Computed values

We ran DFT-r2SCAN on Ag_Al in purple plague (gold dialuminide) (1 of 32 replaced) (remark: doubtful) and found that its density of states within about 0.4 eV of the Fermi level is 0.328 states/eV per atom.

We ran DFT-r2SCAN on a (110) slab of ZnAl3 intermetallic [P4/mmm] (slab thickness = 6.0 Å) and found that its density of states within about 0.2 eV of the Fermi level is 0.475 states/eV per atom.

When CrCoNi2 [P4/mmm] is calculated with LDA (VWN), the density of states within about 0.4 eV of the Fermi level is 1.298 states/eV per atom, the spin polarisation near the Fermi level is 54.30 % and the largest spin moment on one atom is 1.525 μB.

We ran r2SCAN+D3(BJ)+SOC on the (001) surface of ZrTa8Nb2 [C2/m] (21.4 Å film) and found that its work function is 3.8 eV.

We ran DFT-PBEsol on a (0001) slab of Ti6Ta2Mo intermetallic [P-3] (slab thickness = 5.6 Å) and found that its work function is 3.4 eV.

We ran HISS on a neutral Pd vacancy (site 2 of 5) in MnPd14Au [P4/mmm] (32-atom cell) and found that its density of states within about 0.4 eV of the Fermi level is 0.444 states/eV per atom, its spin polarisation near the Fermi level is -57.09 %, its net spin moment of the cell is 18.43 μB and its largest spin moment on one atom is 4.549 μB.

We ran optB86b-vdW on La2NTe(100) surface [P4/nmm] (slab thickness = 9.4 Å) and found that its density of states within about 0.2 eV of the Fermi level is 0.758 states/eV per atom.

We ran DFT-HSE06 on neutral V_Mo (next to 8 W) in W2Mo5 intermetallic [I4/mmm] (supercell size: 35 atoms) and found that its density of states within about 0.4 eV of the Fermi level is 0.451 states/eV per atom.